DFT results

crystal & system & functional & remark & E$_B$(Ir 4f7/2) (E$_F$ = 0, calibrated to one experimental line) [eV] & Ir 4f7/2 relative binding energy (substrate line set to zero) [eV] \\
\hline
clean Ir(111) surface & surface Ir atom (bonded to 9 Ir, and to Sn of the adsorbate; 0.1 Å above the adsorbate-free surface's top heavy atom) beside reacted SnCl4 (split into Cl3Sn (on Ir) and Cl (on Ir)), θ = 0.98 nm⁻² & RPBE ΔSCF on r2SCAN+rVV10 geometries & its lab check passed, but had no case like this; other products may be lower & 60.31 & -0.50 \\